DFT results

compound; symmetry; case; theory; remark; result
Mg₄ZnGa; -; (110) surface slab, t ≈ 12 Å, outermost Ga atoms replaced with Si; HSE06 hybrid DFT; doubtful; density of states within about 0.2 eV of the Fermi level 0.274 states/eV per atom
monoclinic SrMg₇Al₅; Cm, #8; neutral magnesium-site vacancy (next to 5 Al, 5 Mg and 2 Sr), periodic cell with 26 atoms; r2SCAN meta-GGA; -; density of states within about 0.4 eV of the Fermi level 0.386 states/eV per atom
tetragonal Ti₃IrCo₂; P4/mmm, #123; (110) surface, t_film = 8.3 Å; r2SCAN meta-GGA; doubtful; magnetic moment 0.16 μB/atom
monoclinic Ge₂TeS₆; C2/m, #12; -; rev-vdW-DF2; -; formation energy -0.20 eV/atom
tetragonal Ta₅Cu₄Ge₄; I4/m, #87; -; r2SCAN meta-GGA; -; density of states within about 0.4 eV of the Fermi level 0.273 states/eV per atom
SrIrZn2; R3m; Y substituting for Sr, 1 in 8; vdW-DF-C09; -; density of states within about 0.4 eV of the Fermi level 0.454 states/eV per atom
tetragonal TiV₃N; P4/mmm, #123; -; HSE06 hybrid DFT; -; theoretical band gap 0.00 eV
orthorhombic BaZn₂Si₂O₇; Cmcm, #63; mercury dopant on a zinc site, with 12.5% mercury; HSE06 hybrid DFT; -; "theoretical widest gap near the Fermi level 4.591 eV; theoretical gap between filled and empty levels 4.591 eV"
triclinic Ge₆SSe₃Te₂; P1, #1; neutral interstitial sulfur, 36-atom cell, chemical potentials of the pure elements; r2SCAN meta-GGA; doubtful: it includes the strain energy of another functional's geometry; formation energy 1.79 eV
rhombohedral Ga₄Al₃As₇; R3, #146; neutral aluminum antisite on the gallium site (site 2 of 2), periodic cell with 42 atoms; DFT (PBEsol); -; "theoretical widest gap near the Fermi level 1.120 eV; theoretical gap between filled and empty levels 1.120 eV"
tetragonal Ag₈PdZnAl₂; P4mm, #99; middle pair; PET-OMAD-S (machine-learned potential); -; interaction energy of the pair (negative for attraction) -0.063 eV
Ga6P4SbAs; C222; neutral As-on-Ga antisite (next to 4 P), 48-atom cell; DFT-LDA; -; "theoretical widest gap near the Fermi level 0.259 eV; theoretical gap between filled and empty levels 0.259 eV"
tetragonal IrCoGa₂; P4/mmm, #123; copper dopant on a cobalt site, 1/8 substitution; PET-OMat-S (machine-learned potential); -; substitution energy 0.70 eV
Sr₄In₂Ga; -; (101̄1) surface slab, about 14 Å thick, orientation given in the ordered crystal's axes, with lanthanum in place of the outermost strontium; DFT (PBEsol); -; "mean distance to the nearest neighbour 3.260 Å; height between the outermost atoms 12.32 Å; distance from a replaced site to the nearest atom of the rest of the film 3.062 Å"
PtCu6; I4/mmm; (101) surface, 8.0 Å film; HISS; doubtful: it includes the strain energy of another functional's geometry; surface energy 1.66 J/m2
orthorhombic K₃Cu₂O₄; Cmcm, #63; neutral hydrogen interstitial, periodic cell with 36 atoms; r²SCAN+D3(BJ); -; "net spin moment of the cell 3 μB; largest spin moment on one atom 0.571 μB"